formula & case & method & remark & standard Gibbs energy change at 25 °C [kJ/mol] \\
\hline
aqueous conversion of [CdF2(OH)(H2O)]⁻ (distorted tetrahedral, singlet) to [CdF2(OH)]⁻ (trigonal planar, singlet) & balanced by liquid water & r2SCAN-D4/SMD//B3LYP-D4 with no outer waters & not checked against measurements & 11.8 \\